DFT results

According to HISS, the Mo-Ru compound Mo₇Ru in Im3̄m has a V/N of 15 Å³/atom. At the r²SCAN+rVV10 level, the rhodium germanide Rh₈Ge in I4/mmm (+1.5% (110) biaxial strain) shows a density of states within about 0.2 eV of the Fermi energy of 1.402 states/eV per atom. At the CHGNet 0.3.0 (machine-learned potential) level, ordered Ge₀.₁₂₅Si₀.₈₇₅ in I4̄2m shows a V/N of 21 Å³/atom. At the HSE06 level, the rubidium gold fluoride RbAuF₆ in R3̄ shows a formation enthalpy of -1.5 eV/atom.